Calculated properties

At the rev-vdW-DF2 level, trigonal HfZrSe3Te (space group P3m1) shows an average DOS within approximately ±0.4 eV of the Fermi level of 0.206 states/eV per atom.
According to DFT (PBEsol), a neutral missing Ge atom (4-fold site) in orthorhombic Ge2SiN4 (space group Imma) (28-atom cell, from the pure elements) has a formation energy of 7.8 eV.
At the DFT-LDA level, a neutral H interstitial in SiGe (space group P3m1) (32-atom cell, Ge-rich) (remark: doubtful: it includes the strain energy of another functional's geometry) shows a formation energy of 1.2 eV.
According to HSE06@PBE, In at the Cd position in a sheet of cadmium dichloride (14.3% In) has a VBM depth below vacuum of 5.7 eV.
According to PBE+D3(BJ), an atomically thin sheet of monoclinic NaGeI3 (space group P21/m) (1 layer) has an average nearest-neighbor distance of 2.807 Å, a z_max − z_min of the atomic positions of 4.744 Å, a lattice parameter a of 6.282 Å and a lattice constant b of 8.400 Å.
At the DFT (PBE) level, the (111) surface of Ni (space group Fm-3m) (8.1 Å film) shows an average DOS within approximately ±0.2 eV of the Fermi level of 1.806 states/eV per atom, a spin polarization P close to the Fermi level of -81.12 % and a largest atomic spin magnetic moment of 0.671 μ_B.
At the DFT-LDA level, an atomically thin sheet of 3R-niobium(IV) sulfide (5 layers) shows an electron work function of 6.4 eV.
According to rVV10, a neutral S-on-Ge antisite in GeS2 (space group Ibam) (under -2.4% of biaxial strain in the (001) plane, 36-atom cell) has a mean outward relaxation of the nearest neighbours around the defect of 0.069 Å and a largest displacement of a host atom of 0.134 Å.